Calculated properties

We ran HISS on ordered Ta0.5Nb0.5Bi (space group Pmm2) (-2% isotropic strain within the (010) plane) and found that its E(ε) − E(0) is 8.244 meV/atom and its mean in-plane stress σ_∥ (positive = tensile) is -3.090 GPa.
We ran MACE-MPA-0+D3(BJ) (machine-learned potential) on F1 Se1 Zn1 (space group C2) (+2.4% isotropic strain within the (001) plane) and found that its E(ε) − E(0) is 3.556 meV/atom and its mean in-plane stress σ_∥ (positive = tensile) is 1.108 GPa.
When Ba2 Be1 N2 (space group I4/mmm) (ε = +1.5% along [100], all other strain components zero) is calculated with DFT (PBEsol), the E(ε) − E(0) is 1.286 meV/atom and the tension-positive uniaxial stress is 1.512 GPa.
We ran DFT (r2SCAN) on KAg2SbSe4 (space group I-42m) (+1% biaxial strain in the (100) plane) and found that its E(ε) − E(0) is -1.795 meV/atom and its mean in-plane stress σ_∥ (positive = tensile) is -0.007 GPa.
When MgCdS2 (space group R3m) (+0.5% uniaxial strain along [0001]) is calculated with DFT (r2SCAN), the E(ε) − E(0) is 0.107 meV/atom and the tension-positive uniaxial stress is 0.376 GPa.
We ran MACE-MPA-0 (machine-learned potential) on MnP-type nickel monosilicide (under uniaxial strain of +2.25% in the [010] direction) and found that its E(ε) − E(0) is 1.016 meV/atom and its tension-positive uniaxial stress is 1.160 GPa.
When As2 Mg1 O6 (space group P-31m) (under uniaxial strain of -1.6% in the [11-20] direction) is calculated with DFT (PBEsol), the E(ε) − E(0) is 2.398 meV/atom and the tension-positive uniaxial stress is -4.767 GPa.
When As1 Ga3 N2 (space group P3m1) (+2% isotropic strain within the (10-10) plane) is calculated with r²SCAN+rVV10+SOC (remark: doubtful), the E(ε) − E(0) is 8.766 meV/atom.